Computed values

When Cr4CoIr3 [I4/mmm] is calculated with r2SCAN meta-GGA, the theoretical band gap with SOC is 0.00 eV.
When Pd14Te [P-1] is calculated with r2SCAN meta-GGA, the theoretical band gap with SOC is 0.00 eV.
We ran HSE06 hybrid DFT on TlCuScS3 [P21/m] and found that its theoretical band gap with SOC is 0.00 eV.
We ran r2SCAN meta-GGA on Hf4PtGa3 [Pmm2] and found that its theoretical band gap with SOC is 0.00 eV.
We ran r2SCAN meta-GGA on Sc3Zr3FeBi2 [P-62m] and found that its theoretical band gap with SOC is 0.00 eV.
We ran r2SCAN meta-GGA on Sr3CaIr2O9 [P2_1/c] and found that its theoretical band gap with SOC is 0.00 eV.
When CaBi2O5 [Cmcm] is calculated with HSE06 hybrid DFT, the theoretical band gap with SOC is 0.00 eV.
We ran HSE06 hybrid DFT on La6Sn2Te3Se [C2/m] and found that its theoretical band gap with SOC is 0.00 eV.
We ran HSE06 hybrid DFT on SrPtN [P4_2/mmc] and found that its theoretical band gap with SOC is 0.00 eV.
We ran r2SCAN meta-GGA on Sr2HoReO6 [Fm-3m] (remark: 4f levels left out) and found that its theoretical band gap with SOC is 0.00 eV.
We ran r2SCAN meta-GGA on Ca2AuAl [P2_1/m] and found that its theoretical band gap with SOC is 0.00 eV.
We ran HSE06 hybrid DFT on Y5AlTe4 [I4/m] and found that its theoretical band gap with SOC is 0.00 eV.
When CaIrSiN [P4/nmm] is calculated with HSE06 hybrid DFT, the theoretical band gap with SOC is 0.00 eV.
When Hf2Ni3Ga5 [Cmc2_1] is calculated with r2SCAN meta-GGA, the theoretical band gap with SOC is 0.00 eV.
When La2MgCoBi [P4/mmm] is calculated with r2SCAN+rVV10, the theoretical band gap with SOC is 0.00 eV.
When HfSnAs2 [P-6m2] is calculated with HSE06 hybrid DFT, the theoretical band gap with SOC is 0.00 eV.